Calculated properties

rhombohedral Mg2TiGeO6 in R3, #146 | PBE0 (remark: doubtful: it includes the strain energy of another functional's geometry) | ΔE_mix vs. R-3 MgTiO3 and R-3 MgGeO3: 24.96 meV/atom